PBEsol run on BaLaO₆Ru₂ (P4/mmm) (remark: doubtful) finished: energy of formation = -2.0 eV per atom
r2SCAN run on S₄Se₄Ti₃W (R3m) finished: energy of formation = -1.1 eV per atom
PET-MAD-S 1.6+D3(BJ) (machine-learned potential) run on AuIn2AsS2 (I-4m2) finished: energy of formation = -0.4 eV per atom
r2SCAN+D4+SOC run on Cd8SeTe7 (Pmm2) finished: energy of formation = -0.6 eV per atom